Simulation summary

crystal & symmetry & system & functional & remark & result \\
\hline
Lu-Ni-Al compound Lu$_2$Ni$_2$Al & Immm, No. 71 & (011) top surface, current in that plane and perpendicular to [100], single crystal with fully diffuse surfaces & r²SCAN + a Boltzmann size-effect model & not checked against measurements; its bulk resistivity comes from a calculation that missed its lab check & resistivity at 295 K for a film thickness of 5 nm 43.9 μΩ-cm; resistivity at 295 K for a film thickness of 10 nm 36.0 μΩ-cm; resistivity at 295 K for a film thickness of 20 nm 32.1 μΩ-cm \\
oxidative addition Pt(CH$_3$)$_2$(CO)(g) + N$_2$H$_4$(g) → Pt(CH$_3$)$_2$(NH$_2$)$_2$(CO)(g) & - & - & ωB97X-D3(BJ) & - & charge on the platinum centre in the product by Hirshfeld partitioning 0.52 e \\
α-quartz silica & P3$_2$21, No. 154 & Mg$_{\mathrm{Si}}$-Li$_{\mathrm{i}}$ associate, charge +1, spin 1, about C2 symmetry, nucleus: Si with 4 O at 1.59 to 1.68 Å, 1.68 Å from the atom with the most spin, mean of 2 alike & r²SCAN on HSE06 geometries & the ground state is unsure & spin density integrated over the atom's Voronoi cell -0.015 electrons \\
uncoated AlN(10$\bar{1}$0) substrate & - & ordered monolayer of the phosphonic acid C6H2F5O3P (R-PO(OH)2 → RPO3H* + H*, R = pentafluorophenyl, H* on a surface anion), 2.59 molecules per nm², 2 per cell & rev-vdW-DF2 & this kind of calculation missed its lab check; protons moved, so the layer isn't quite the equation's product & film thickness from the topmost atom of the uncoated substrate to the topmost atom of the monolayer, ignoring hydrogen 7.7 Å \\
entrance-channel complex of the gas-phase Ru(CO)$_3$ + SiHCl$_3$ → RuH(SiCl$_3$)(CO)$_3$ oxidative addition & - & singlet & ωB97X-V & - & d(Si–H) for the bond broken by the reaction 1.46 Å; Si–H Mayer BO (bond cleaved in the reaction) 0.95; Ru–Si distance (bond formed in the reaction) 3.07 Å; Mayer bond order of the Ru–Si bond formed in the reaction 0.09; Ru–H distance (bond formed in the reaction) 3.44 Å; Mayer bond order of the Ru–H bond formed in the reaction 0.00 \\
near-interfacial H_i defect in an a-HfO$_2$/a-Al$_2$O$_3$ stack & - & 1.1 Å into the amorphous Al2O3 from interface 1, bonded to 1 O at charge +1, bonded to 1 Al + 1 Hf at charge -1 & HISS & one site in one model; its depth differs with its charge; the same calculation in HSE06 missed its lab check & defect effective U parameter centered on charge state 0 -3.56 eV \\
amorphous InGaZnO$_4$ slab bearing 6.9 OH per square nanometer of surface & - & band of the rock of CH3 bonded to Ga (the higher in wavenumber of 2 such; 2 modes per cell) at the reacting site before the step O-GaMe2* + H2O → O-GaMe(OH)* + CH4 (earlier: GaMe3 binds at O-H and loses Me as CH4), 1.2 nm² cell & rev-vdW-DF2 & not checked against measurements; one small patch, and a learned potential made the glass & IR intensity per cell from the dynamic dipole normal to the surface 26 km/mol \\
amorphous In-Ga-Zn oxide (In:Ga:Zn = 10:1:1) & - & O atom (bonded to 4 In at 2.09 to 2.25 Å), defect-free, quenched sample 5 & r²SCAN with semicore states & such values missed their lab check; a learned potential made the glass & NQCC C_Q for ¹⁷O -2.11 MHz \\